Calculated properties

| Formula | Case | Method | Remark | Result |
|---|---|---|---|---|
| amorphous SiO2 with a surface fluorine density of 4.1 nm⁻² | C atom (in C3H6O; bonded to 3 H and C; C-C 1.52 Å) of reacted acetone (inserted into a surface Si-O bond), surface coverage 0.69 nm⁻² | r2SCAN ΔSCF on r2SCAN+rVV10 geometries | its lab check passed, but had no case like this; one small patch, and a learned potential made the glass; the surface is metastable, as it has a lower form; other products may be lower | core-level C 1s binding energy (from the vacuum level of the adsorbate-free surface, calibrated to one measured line) 290.86 eV |
| H–Si(111) (one Si–H bond per top-layer atom) | C atom (in C2H5O2; bonded to H, 2 O and C) of reacted acetic acid (turned into C2H5O2 (with H from the slab, on Si)), surface coverage 0.87 nm⁻² | HSE06 ΔSCF on r2SCAN+rVV10 geometries | other products may be lower | core-level C 1s binding energy (from the vacuum level of the adsorbate-free surface, calibrated to one measured line) 292.71 eV |
| clean Cu(111) | C atom (in C8H8O2Ru; bonded to 2 H and 2 C; one of 2 alike) of reacted tricarbonyl(1,3-cyclohexadiene)ruthenium (split into C8H8O2Ru (on Cu) and CO (on Cu)), surface coverage 1.14 nm⁻² | r2SCAN ΔSCF on r2SCAN+rVV10 geometries | its lab check passed, but had no case like this; other products may be lower; the hole is probably overscreened in this small cell; a charge-transfer final state, so the main line may lie higher | core-level C 1s binding energy (from the Fermi level, calibrated to one measured line) 284.88 eV |
| bare monoclinic HfO2(001) | C atom (bonded to H, N and C; one of 2 alike) of intact adsorbed pyridine, coverage 0.95 per nm² | r2SCAN ΔSCF on r2SCAN+rVV10 geometries | its lab check passed, but had no case like this; the surface is metastable, as it has a lower form; a bond of the surface opens | core-level C 1s binding energy (from the vacuum level of the adsorbate-free surface, calibrated to one measured line) 291.77 eV |
| clean RuAl(110) | C atom (bonded to H, 2 C and Co; one of 6 alike) of intact adsorbed CoCp2, surface coverage 1.00 nm⁻² | r2SCAN ΔSCF on r2SCAN+rVV10 geometries | its lab check passed, but had no case like this; partly dissociated, with a bond stretched by over 18%; at best metastable, as a reacted form is lower | core-level C 1s binding energy (from the Fermi level, calibrated to one measured line) 284.38 eV |
| β-Si3N4(0001) surface with 6.0 NH2 and 6.0 NH groups per nm² | C atom (in C10H24N3W; bonded to 3 H and C; one of 6 alike) of the adsorbed product of the step N-H* + W(NtBu)2(NMe2)2 → N-W(NtBu)2(NMe2)* + HNMe2, surface coverage 0.67 nm⁻² | HSE06 ΔSCF on r2SCAN+rVV10 geometries | its lab check passed, but had no case like this; the product may have lower forms | core-level C 1s binding energy (from the vacuum level of the adsorbate-free surface, calibrated to one measured line) 289.06 eV |
| amorphous Al2O3 surface with OH at an areal density of 7.2 nm⁻² | C atom (in a molecule with no bond to the surface; bonded to H, N and C; one of 2 alike) of intact adsorbed pyrrole, surface coverage 0.90 nm⁻² | r2SCAN ΔSCF on r2SCAN+rVV10 geometries | one small patch, and a learned potential made the glass; the surface is metastable, as it has a lower form; a bond of the surface opens | core-level C 1s binding energy (from the vacuum level of the adsorbate-free surface, calibrated to one measured line) 289.74 eV |
| Ru(0001), with a quarter layer of O in hcp hollows (2×2) | C atom (bonded to 3 H and N; one of 10 alike) of intact adsorbed Ta(NMe2)5, coverage 0.99 per nm² | PBEsol ΔSCF on r2SCAN+rVV10 geometries | its lab check passed, but had no case like this; the hole is probably overscreened in this small cell | core-level C 1s binding energy (from the Fermi level, calibrated to one measured line) 285.56 eV |
| gaseous methanethiol (MeSH) | C atom (bonded to 3 H and S), isolated molecule | r2SCAN ΔSCF on r2SCAN+rVV10 geometries | - | core-level C 1s binding energy (from the vacuum level, calibrated to one measured line) 291.60 eV; core-level C 1s binding-energy shift (relative to C bonded to 4 H in gaseous CH4) 0.76 eV; initial-state part of the C 1s shift (relative to C bonded to 4 H in gaseous CH4) 1.39 eV; final-state (screening) part of the C 1s shift (relative to C bonded to 4 H in gaseous CH4) -0.63 eV |
| gaseous tris(acetylacetonato)gallium (Ga(acac)3) | C atom (bonded to 3 H and C; one of 6 alike), isolated molecule | RPBE ΔSCF on r2SCAN+rVV10 geometries | its lab check passed, but lacked some of these elements | core-level C 1s binding energy (from the vacuum level, calibrated to one measured line) 290.36 eV; core-level C 1s binding-energy shift (relative to C bonded to 4 H in gaseous CH4) -0.48 eV |
| clean W(110) | C atom (in C4H10Ga; bonded to 2 H, C and Ga, and to W of the surface) of reacted GaEt3 (split into C4H10Ga (on W) and C2H5 (on W)), surface coverage 0.88 nm⁻² | r2SCAN ΔSCF on r2SCAN+rVV10 geometries | its lab check passed, but had no case like this; other products may be lower | core-level C 1s binding energy (from the Fermi level, calibrated to one measured line) 283.60 eV |
| amorphous InGaZnO4 surface with OH at an areal density of 6.9 nm⁻² | C atom (in C2H5Zn; bonded to 2 H, C and Zn) of the adsorbed product of the step O-H* + ZnEt2 → O-ZnEt* + C2H6, surface coverage 0.86 nm⁻² | PBEsol ΔSCF on r2SCAN+rVV10 geometries | its lab check passed, but had no case like this; one small patch, and a learned potential made the glass; the surface is metastable, as it has a lower form; the product may have lower forms | core-level C 1s binding energy (from the vacuum level of the adsorbate-free surface, calibrated to one measured line) 288.77 eV |
| clean Mo(110) | C atom (bonded to H and 2 C, and to Mo of the surface; C-C 1.43 to 1.46 Å, C-surface Mo 2.25 Å; one of 2 alike) of intact adsorbed benzotriazole, surface coverage 0.89 nm⁻² | RPBE ΔSCF on r2SCAN+rVV10 geometries | its lab check passed, but had no case like this | core-level C 1s binding energy (from the Fermi level, calibrated to one measured line) 284.16 eV |
| clean Rh(111) | C atom (bonded to 3 H and Si; C-Si 1.86 Å; one of 5 alike) of intact adsorbed SiMe3(NHSiMe3), surface coverage 1.01 nm⁻² | r2SCAN ΔSCF on r2SCAN+rVV10 geometries | its lab check passed, but had no case like this; at best metastable, as a reacted form is lower | core-level C 1s binding energy (from the Fermi level, calibrated to one measured line) 283.74 eV |
| hydroxylated wurtzite ZnO(0001), with 5.6 bridging OH per nm² | C atom (in C4H10Ga; bonded to 3 H and C; one of 2 alike) of the adsorbed product of the step O-H* + GaEt3 → O-GaEt2* + C2H6, coverage 0.92 per nm² | HSE06 ΔSCF on r2SCAN+rVV10 geometries | its lab check passed, but had no case like this; the slab has an unscreened polarization field; the slab's own field lowers the top's lines by roughly 0.2 eV against the substrate's; the product may have lower forms | core-level C 1s binding energy (from the vacuum level of the adsorbate-free surface, calibrated to one measured line) 288.10 eV |
| bare TiN(100) | C atom (bonded to H, 2 C and Hf; one of 5 alike) of intact adsorbed HfCp(NMe2)3, coverage 0.86 per nm² | PBEsol ΔSCF on r2SCAN+rVV10 geometries | its lab check passed, but had no case like this; the hole is probably overscreened in this small cell; a charge-transfer final state, so the main line may lie higher | core-level C 1s binding energy (from the Fermi level, calibrated to one measured line) 285.49 eV |
| bare Ge(100), with buckled dimers (p(2×2)) | C atom (in C2H6N; bonded to 3 H and N; one of 2 alike) of the adsorbed product of the step Hf(NMe2)4 → Hf(NMe2)3* + NMe2*, coverage 0.78 per nm² | r2SCAN ΔSCF on r2SCAN+rVV10 geometries | its lab check passed, but had no case like this; the product may have lower forms | core-level C 1s binding energy (from the vacuum level of the adsorbate-free surface, calibrated to one measured line) 290.03 eV |